{"formula": "thermal ALD of Ru on Ru(0001) using Ru(PF₃)₅ and CH₃OH", "case": "doses: 10 Pa for 2 s then 100 Pa for 10 s, with 5 s purges", "xc": "a mean-field microkinetic model on RPBE//rev-vdW-DF2 (worse than guessing on published processes)", "remark": "this model missed its lab check; no growth of Ru; that may be false, as this functional puts deposition too far uphill", "net Ru growth per cycle (100 °C) [atoms/nm²]": 0.00, "net Ru growth per cycle (200 °C) [atoms/nm²]": 0.00, "net Ru growth per cycle (300 °C) [atoms/nm²]": 0.00, "net Ru growth per cycle (400 °C) [atoms/nm²]": 0.00}